YBiNb2O8 (No. 5)
functional: r²SCAN
density: 6.63 g/cm³
decomposition energy ΔEd (compound minus competing phases): 13 meV/atom
cohesive energy Ec: 6.37 eV/atom

Rb2Na3Nb5O15 (No. 161)
functional: r2SCAN+rVV10
density: 4.96 g/cm³
decomposition energy ΔEd (compound minus competing phases): 21 meV/atom
cohesive energy Ec: 6.02 eV/atom

Ba3Nb10O20 (No. 10)
functional: r²SCAN
density: 6.53 g/cm³
decomposition energy ΔEd (compound minus competing phases): 41 meV/atom
cohesive energy Ec: 6.70 eV/atom
density of states at the Fermi level: 0.20 per eV per atom

KSr3BiO6 (No. 5)
functional: r²SCAN
density: 5.12 g/cm³
decomposition energy ΔEd (compound minus competing phases): 80 meV/atom
cohesive energy Ec: 4.52 eV/atom

Li6MgBr6Cl2 (No. 44)
functional: r²SCAN
density: 3.23 g/cm³
decomposition energy ΔEd (compound minus competing phases): 10 meV/atom
cohesive energy Ec: 3.27 eV/atom

CsCu3ZnTe3 (No. 160)
functional: r2SCAN+rVV10
density: 5.33 g/cm³
decomposition energy ΔEd (compound minus competing phases): 183 meV/atom
cohesive energy Ec: 3.06 eV/atom
density of states at the Fermi level: 0.23 per eV per atom

Ca2Mg3Ag (P63/mmc)
functional: r²SCAN
density: 2.78 g/cm³
decomposition energy ΔEd (compound minus competing phases): 20 meV/atom
cohesive energy Ec: 2.21 eV/atom
density of states at the Fermi level: 0.66 per eV per atom

BaGe3Te4 (No. 166)
functional: r2SCAN+rVV10
density: 5.98 g/cm³
decomposition energy ΔEd (compound minus competing phases): 154 meV/atom
cohesive energy Ec: 3.50 eV/atom

Si(OH)2F2 (No. 61)
functional: r2SCAN+rVV10
density: 3.18 g/cm³
decomposition energy ΔEd (compound minus competing phases): 6 meV/atom
cohesive energy Ec: 4.77 eV/atom

RhBe3Zn2 (No. 160), NSP calculation
functional: r²SCAN
density: 6.86 g/cm³
cohesive energy Ec: 3.57 eV/atom
density of states at the Fermi level: 0.273 per eV per atom

RaHfS3 (No. 140)
functional: r2SCAN+rVV10
density: 6.66 g/cm³
decomposition energy ΔEd (compound minus competing phases): -14 meV/atom
cohesive energy Ec: 5.65 eV/atom

SrMgRhH6 (F-43m)
functional: r²SCAN
density: 4.01 g/cm³
cohesive energy Ec: 2.95 eV/atom
density of states at the Fermi level: 0.21 per eV per atom

TiWO4 (No. 12)
functional: r²SCAN
density: 7.65 g/cm³
decomposition energy ΔEd (compound minus competing phases): 27 meV/atom
cohesive energy Ec: 6.69 eV/atom
density of states at the Fermi level: 0.30 per eV per atom

Y2Zn3P4 (No. 194)
functional: r²SCAN
density: 4.57 g/cm³
cohesive energy Ec: 3.91 eV/atom
density of states at the Fermi level: 0.027 per eV per atom

Hg2SO4 (No. 51)
functional: r2SCAN+D4
density: 7.11 g/cm³
decomposition energy ΔEd (compound minus competing phases): 5 meV/atom

DyPtGe (No. 62)
functional: r²SCAN
density: 12.37 g/cm³
decomposition energy ΔEd (compound minus competing phases): 7 meV/atom
density of states at the Fermi level: 0.39 per eV per atom

LaWN3 (No. 161)
functional: r²SCAN
density: 9.34 g/cm³
decomposition energy ΔEd (compound minus competing phases): -93 meV/atom
cohesive energy Ec: 6.47 eV/atom

CsI2Cl (No. 62)
functional: r2SCAN+rVV10
density: 4.32 g/cm³
decomposition energy ΔEd (compound minus competing phases): -5 meV/atom
cohesive energy Ec: 2.43 eV/atom

LuSeCl (No. 60)
functional: r2SCAN+D4
density: 5.12 g/cm³

CuTi3O3 (No. 221)
functional: r²SCAN
density: 5.65 g/cm³
decomposition energy ΔEd (compound minus competing phases): 545 meV/atom
cohesive energy Ec: 5.63 eV/atom
density of states at the Fermi level: 0.63 per eV per atom

BiPdTe3 (R3m)
functional: GGA-PBE
density: 8.04 g/cm³
decomposition energy ΔEd (compound minus competing phases): 83 meV/atom
cohesive energy Ec: 2.91 eV/atom
density of states at the Fermi level: 0.53 per eV per atom

SrN2 (No. 139)
functional: r²SCAN
density: 4.23 g/cm³
density of states at the Fermi level: 0.48 per eV per atom

RbPSe2F2 (No. 15)
functional: r2SCAN+rVV10
density: 3.39 g/cm³
decomposition energy ΔEd (compound minus competing phases): 112 meV/atom
cohesive energy Ec: 3.54 eV/atom

zeta-V2O5
functional: r2SCAN+rVV10
density: 3.54 g/cm³
decomposition energy ΔEd (compound minus competing phases): 32 meV/atom
cohesive energy Ec: 5.92 eV/atom
experimental value: V2O5 (Pmmn): density 3.35 g/cm³ (298 K), cohesive energy 5.68 eV per atom (atomization enthalpy at 298 K, from measured heats, thermochemical cycle)

LaAuSb (No. 187)
functional: r²SCAN
density: 9.26 g/cm³
decomposition energy ΔEd (compound minus competing phases): 60 meV/atom
cohesive energy Ec: 4.36 eV/atom
density of states at the Fermi level: 0.20 per eV per atom

LiICl6 (R-3)
functional: r2SCAN+rVV10
density: 2.96 g/cm³
decomposition energy ΔEd (compound minus competing phases): 51 meV/atom
cohesive energy Ec: 2.08 eV/atom

ThPtSi (No. 186)
functional: GGA-PBEsol
density: 12.17 g/cm³
density of states at the Fermi level: 0.50 per eV per atom

YBF (No. 166)
functional: r2SCAN+rVV10
density: 5.08 g/cm³
decomposition energy ΔEd (compound minus competing phases): 108 meV/atom
cohesive energy Ec: 6.08 eV/atom
density of states at the Fermi level: 0.30 per eV per atom

beta-NbON
functional: r2SCAN+rVV10
density: 6.39 g/cm³
decomposition energy ΔEd (compound minus competing phases): -77 meV/atom
cohesive energy Ec: 6.86 eV/atom

Cs2Ca(TeO3)2 (No. 166)
functional: r2SCAN+rVV10
density: 4.87 g/cm³
cohesive energy Ec: 4.25 eV/atom

Dy3Al3O8(CO3) (No. 193), NSP calculation
functional: r²SCAN
density: 6.54 g/cm³

K2Ca2NF3 (R-3m)
functional: r²SCAN
density: 2.84 g/cm³
decomposition energy ΔEd (compound minus competing phases): 13 meV/atom
cohesive energy Ec: 4.25 eV/atom